Simulation summary

## Mn3Al2B2 (Cmmm), (010) surface, ending in half a plane of Al over Mn
r2SCAN results
vacuum work function: 4.04 eV

## TaTe5 (010) (Cmcm), 2 Te termination above Te
r2SCAN+rVV10 results
vacuum work function: 4.19 eV

## La4NiSi3 (010) (Pmm2), La2NiSi termination above La2Si2
r2SCAN results
vacuum work function: 3.22 eV

## Sr2ZrTaO6 (001) (C2/m), half a layer of Zr termination above O
r2SCAN results
vacuum work function: 2.35 eV

## Ca5Ag2Ga (I4/mcm), (110) surface, ending in 2 Ca over Ca2Ga2
r2SCAN results
vacuum work function: 2.87 eV

## Sc8C3N (0001) (R-3m), 4 Sc termination above C3N
r2SCAN results
vacuum work function: 4.29 eV

## BaP2 (10-1) (P2_1/c), Ba termination above P
r2SCAN+rVV10 results
vacuum work function: 3.63 eV

## Cu2FeSnS4 (111) (P-42m), Cu2FeSn termination above S
r2SCAN results
vacuum work function: 4.31 eV

## Ba3Rh2RuO9 (10-11) (R3m), BaO termination above Ba, O, 2 O and Rh
r2SCAN results
vacuum work function: 2.88 eV

## Sc6Ga2CO (101) (P4/mmm), Sc (out of Sc2O) termination above ScGa
r2SCAN results
vacuum work function: 3.04 eV

## InAs2Se6 (110) (C2/c), Se termination above As
r2SCAN+rVV10 results
vacuum work function: 5.16 eV

## CsCl-type LiHg (Pm-3m), (110) surface, ending in LiHg over LiHg
r2SCAN results
vacuum work function: 3.56 eV

## Y2RhSi3 (10-11) (P6_3/mmc), 3 Si termination above Rh and 4 Y
r2SCAN results
vacuum work function: 3.80 eV

## Y4MgZn3 (001) (Pmmm), Zn termination above Y
r2SCAN results
vacuum work function: 3.56 eV

## C40 VSi2 (10-11) (P6_222), 2 Si termination above Si
r2SCAN results
vacuum work function: 5.10 eV
measured: VSi2 (P6222): work function = 3.2 eV (298 K)

## Zr2Fe3Ge (10-12) (P6_3/mmc), Zr termination above 2 Fe, Zr and Fe
r2SCAN results
vacuum work function: 3.41 eV

## pyrite-type RhSe2 (100), Se termination above Rh
r2SCAN results
vacuum work function: 4.80 eV

## SmTl3 (110) (Pm-3m), 2 Tl termination above SmTl
r2SCAN results
vacuum work function: 3.83 eV

## FeSbTe (001) (P2_1/c), SbTe termination above 2 Fe
r2SCAN results
vacuum work function: 4.67 eV

## CdSnAsP (R3m), (01-12) surface, ending in half a plane of Cd over AsP
r2SCAN+rVV10 results
vacuum work function: 5.01 eV

## 1T-TiSe2 (0001), Se termination above Ti
r2SCAN+rVV10 results
vacuum work function: 5.54 eV

## Ti2Co2Ir2GaAl (001) (P-4m2), half a layer of TiGa termination above CoIr
r2SCAN results
vacuum work function: 3.64 eV

## Hf2Cd (101) (I4/mmm), Hf termination above Hf
r2SCAN results
vacuum work function: 3.59 eV

## SrP15 (1-10) (P-1), P termination above 2 P (out of 5 P), 2 P, P, 3 P (out of 5 P) and 3 P
r2SCAN+rVV10 results
vacuum work function: 3.81 eV

## Sc5Ir4Ag (100) (P4/mmm), 5 Sc termination above Ir4Ag
r2SCAN results
vacuum work function: 3.65 eV

## Y4Rh3Zn (011) (Pmmm), Rh (out of YRh) termination above YZn
r2SCAN results
vacuum work function: 3.60 eV

## Mg3PdGa3 (C2/m), (001) surface, ending in MgGa over Ga
r2SCAN results
vacuum work function: 4.21 eV

## Ni2Ge (11-20) (P6_3/mmc), Ni2Ge termination above Ni2Ge
r2SCAN results
vacuum work function: 4.94 eV

## Nb3VSn2C2 (10-11) (P3m1), Sn termination above Nb and C
r2SCAN results
vacuum work function: 3.83 eV

## Cu2IrO5 (100) (C2/c), O termination above Cu
r2SCAN results
vacuum work function: 6.06 eV

## Ba7Al4Ge9 (131) (Fmm2), Ba termination above BaAlGe
r2SCAN results
vacuum work function: 2.95 eV

## Sc8CN3 (R-3m), (0001) surface, ending in 4 Sc over CN3
r2SCAN results
vacuum work function: 4.41 eV